Within DFT-HSE06, Sb4N6Se (Pnnm) is found to have a computed energy gap of 1.18 eV.

C2H12Tl2N2 (P21/c) was studied in HSE06+D3(BJ), where its computed energy gap equals 4.65 eV.

Within r²SCAN+rVV10, Bi3SbS3Te3 (Pm) is found to have a conduction-band effective mass of 0.20 m_e.

Within SevenNet-l3i5 (machine-learned potential), Ni4IrPdGe2 (P-4m2) (remark: without LO-TO splitting) is found to have an ω_max(Γ) of 228 cm-1.